Computed values

Formula; System; Method; Si-Ge bond distance (bond to the leaving group) [Å]; Imaginary frequency magnitude [cm-1]
second transition state in the aqueous cleavage of the Si-Ge bond of Si(GeH3)3-GeH3 (a cluster model of SiGe) by F⁻ with NH4⁺; "3 further explicit waters, etchant at 1 mol/L, its parts already together, associative path; at this point: Si-Ge breaks"; B3LYP-D4/C-PCM; 3.692; 62